Computed values

Crystal & Case & Theory & Remark & Result \\
\hline
a 3-atom Ag cluster on W(110), with half a layer of O in threefold hollows (2×1) & lowest form found, unreacted with the surface & PBEsol & the same calculation in r2SCAN+rVV10 missed its lab check & E$_{b}$ = [n E$_{adatom}$/slab − E$_{cluster}$/slab − (n − 1) E$_{slab}$]/n 0.17 eV; adatom detachment energy (one atom, final state an isolated adatom) 0.27 eV; E/atom above the bulk metal 0.46 eV; energy released per atom on forming the adsorbed cluster from free gas-phase atoms (positive if exothermic) 2.63 eV \\
2-atom Ir nanocluster on the adsorbate-free NiSi(010) surface (Pnma, b the shortest lattice vector) & most stable isomer identified, with any surface reaction & r2SCAN+rVV10 & this method missed its lab check; may include a change of the surface itself; it reacts with the surface, and a lower structure may well be missing; the thin slab distorts; the surface is metastable, as it has a lower form & E$_{b}$ = [n E$_{adatom}$/slab − E$_{cluster}$/slab − (n − 1) E$_{slab}$]/n -0.10 eV; E/atom above the bulk metal -0.72 eV \\
titanium cluster (n = 3) on a bare RuAl(110) substrate & best structure from the search, no reaction with the substrate & r2SCAN+rVV10 & this method missed its lab check; the program warned about an electronic state; the slab's magnetism may be an artefact & E$_{b}$ = [n E$_{adatom}$/slab − E$_{cluster}$/slab − (n − 1) E$_{slab}$]/n -0.20 eV; adatom detachment energy (one atom, final state an isolated adatom) -0.42 eV; E/atom above the bulk metal -0.53 eV; energy released per atom on forming the adsorbed cluster from free gas-phase atoms (positive if exothermic) 5.40 eV \\
cobalt cluster (n = 4) on a bare AlN(10$\bar{1}$0) substrate & best structure from the search, no reaction with the substrate & PBEsol & the same calculation in r2SCAN+rVV10 missed its lab check & E$_{b}$ = [n E$_{adatom}$/slab − E$_{cluster}$/slab − (n − 1) E$_{slab}$]/n 0.77 eV; adatom detachment energy (one atom, final state an isolated adatom) 0.63 eV; E/atom above the bulk metal 1.74 eV; energy released per atom on forming the adsorbed cluster from free gas-phase atoms (positive if exothermic) 4.08 eV; fragmentation energy into adsorbed clusters of 2 and 2 atoms 1.78 eV \\
Nb_3 on clean Ti-terminated TiN(111) & best structure from the search, no reaction with the substrate & PBEsol & the same calculation in r2SCAN+rVV10 missed its lab check; includes a change of the slab's own moment; the slab's magnetism may be an artefact & E$_{b}$ = [n E$_{adatom}$/slab − E$_{cluster}$/slab − (n − 1) E$_{slab}$]/n 0.86 eV; E/atom above the bulk metal 0.94 eV \\
3-atom Ta cluster on hydroxylated monoclinic HfO$_{2}$($\bar{1}$11), with 2.3 terminal OH and 2.3 bridging OH per nm² & most stable isomer identified, with any surface reaction & r2SCAN+rVV10 & this method missed its lab check; may include a change of the surface itself; it reacts with the surface, and a lower structure may well be missing & E$_{b}$ = [n E$_{adatom}$/slab − E$_{cluster}$/slab − (n − 1) E$_{slab}$]/n 2.14 eV \\
Mn5 cluster adsorbed on the bare theta-TaN(0001) surface with Ta termination & best structure from the search, no reaction with the substrate & r2SCAN+rVV10 & this method missed its lab check; a larger cell may hold a lower, longer shape; the program warned about an electronic state; the slab's magnetism may be an artefact & E$_{b}$ = [n E$_{adatom}$/slab − E$_{cluster}$/slab − (n − 1) E$_{slab}$]/n -0.01 eV; adatom detachment energy (one atom, final state an isolated adatom) -0.14 eV; energy released per atom on forming the adsorbed cluster from free gas-phase atoms (positive if exothermic) 3.60 eV; fragmentation energy into adsorbed clusters of 3 and 2 atoms 0.43 eV \\
Au_6 cluster on monolayer MoTe$_{2}$ & best structure from the search, no reaction with the substrate & HSE06+D3(BJ)//r2SCAN+rVV10 & the same calculation in r2SCAN+rVV10 missed its lab check; the flat form isn't level & E$_{b}$ = [n E$_{adatom}$/slab − E$_{cluster}$/slab − (n − 1) E$_{slab}$]/n 1.10 eV; energy released per atom on forming the adsorbed cluster from free gas-phase atoms (positive if exothermic) 2.48 eV; fragmentation energy into adsorbed clusters of 4 and 2 atoms 1.95 eV \\
Nb_2 on H-terminated Si(100)-(2×1), one H per dimer atom & most stable isomer identified, with any surface reaction & PBEsol & the same calculation in r2SCAN+rVV10 missed its lab check; an atom lies within the surface; the lowest form lies wholly beneath the top layer; it reacts with the surface, and a lower structure may well be missing & E$_{b}$ = [n E$_{adatom}$/slab − E$_{cluster}$/slab − (n − 1) E$_{slab}$]/n 0.53 eV; E/atom above the bulk metal 1.78 eV \\
a 4-atom Sn cluster on Rh(111) & lowest form found, unreacted with the surface & PBEsol & the same calculation in r2SCAN+rVV10 missed its lab check & E$_{b}$ = [n E$_{adatom}$/slab − E$_{cluster}$/slab − (n − 1) E$_{slab}$]/n 0.09 eV; adatom detachment energy (one atom, final state an isolated adatom) 0.15 eV; fragmentation energy into adsorbed clusters of 2 and 2 atoms 0.13 eV \\
Ag_3 cluster on monolayer MoSe$_{2}$ & best structure from the search, no reaction with the substrate & r2SCAN+rVV10 & this method missed its lab check; the program warned about an electronic state & E$_{b}$ = [n E$_{adatom}$/slab − E$_{cluster}$/slab − (n − 1) E$_{slab}$]/n 0.71 eV; adatom detachment energy (one atom, final state an isolated adatom) 1.08 eV; E/atom above the bulk metal 1.62 eV; energy released per atom on forming the adsorbed cluster from free gas-phase atoms (positive if exothermic) 1.55 eV \\
aluminum cluster (n = 5) on a bare InP(110) substrate & best structure from the search, no reaction with the substrate & PBEsol & the same calculation in r2SCAN+rVV10 missed its lab check; may include a change of the surface itself; the intact adatom is only metastable; rests on an intact structure that is metastable against reacting with the surface; the flat form isn't level & E$_{b}$ = [n E$_{adatom}$/slab − E$_{cluster}$/slab − (n − 1) E$_{slab}$]/n 0.44 eV; adatom detachment energy (one atom, final state an isolated adatom) 0.49 eV \\